DFT results

* H at the Σ = 9 (114)[1-10] symmetric tilt grain boundary in bcc W, interstitial segregant, 1.17 atoms/nm² of boundary: r2SCAN meta-GGA minimum H-W distance 1.97 Å, net Bader charge of the H solute atom -0.44 e, normal expansion relative to the clean grain boundary 0.01 Å